DFT results

reaction MoCl4(g) + Si2H6(g) → Mo(s) + 2 SiCl2(g) + 3 H2(g); ωB97M-V with measured sublimation enthalpies (remark: this method missed its lab check); Δ_rH(298 K) -1.07 eV
the reaction RuCp2(g) + 15 H2(g) → Ru(s) + 10 CH4(g); CCSD(T) with measured sublimation enthalpies; Δ_rH(298 K) -10.17 eV